At the r2SCAN ΔSCF on r2SCAN+rVV10 geometries level, a surface Al atom (bonded to 6 Ru and 4 Al, and to Ta of the adsorbate; 0.1 Å below the adsorbate-free surface's top heavy atom; one of 2 alike) beside intact adsorbed Ta(NMe2)5 on pristine RuAl(110) (adsorbed at an areal density of 1.00/nm²) (remark: its lab check passed, but had no case like this; its calibration, in a metal, may not carry over; at best metastable, as a reacted form is lower) shows a BE(Al 2p3/2) relative to the Fermi edge with single-line experimental calibration of 71.69 eV.